First-principles data

rock-salt tin monotelluride
functional: PBEsol
lattice parameter along the a axis: 6.275 angstrom
calculated density: 6.622 g/cc
mean nearest-neighbour distance: 3.137 angstrom
experiment: a = 6.313 Å (fcc, 298 K), density 6.445 g/cm³ (cubic, 298 K)

cubic Ba2NiO6Se [Fm-3m]
functional: PBE+U
lattice parameter along the a axis: 8.029 angstrom

SrPbSn2O6 [I-42m], +2% uniaxial strain along [001]
functional: PBE
lattice parameter along the a axis: 5.720 angstrom
unit cell dimension c: 8.547 angstrom
calculated density: 7.460 g/cc
mean nearest-neighbour distance: 2.201 angstrom
shortest O–neighbor distance in the first coordination shell: 2.076 angstrom
maximum first-shell O–neighbour separation r_max: 2.137 angstrom

rhombohedral magnesium aluminum oxide [R3m], (0001) biaxial strain, ε = -0.5%
functional: PBE
lattice parameter along the a axis: 5.719 angstrom
unit cell dimension c: 14.23 angstrom
calculated density: 3.516 g/cc
mean nearest-neighbour distance: 1.876 angstrom
shortest O–neighbor distance in the first coordination shell: 1.828 angstrom
maximum first-shell O–neighbour separation r_max: 2.059 angstrom
experiment: unstrained MgAl2O4 (spinel): density 3.6 g/cm³ (polycrystal, true density of electrofused product, pores excluded)